First-principles data

* bare Co(0001), recoil ejection of Co from the surface, kick 50° from the outward normal at a random open azimuth to the Co atom, which has 9 Co-Co bonds to the surface and is outermost, 0.63 nm² cell at 0 K, one trajectory after a recoil of 8.514 eV: r²SCAN molecular dynamics greatest force pulling the Co back 1.98 eV/Å, rise of the Co at the greatest force 2.24 Å, angle of its flight from the normal (as the Co comes clear) 69 degrees, kinetic energy of its lateral motion (as the Co comes clear) 1.29 eV, kinetic energy of the slab (as the Co comes clear) 0.62 eV, largest displacement in the slab (as the Co comes clear) 0.31 Å